When an ultrathin sheet of SrH₂S₂ (2L, θ = 180°, H atop H) is calculated with r²SCAN+rVV10, the calculated lowest direct bandgap is 4.172 eV.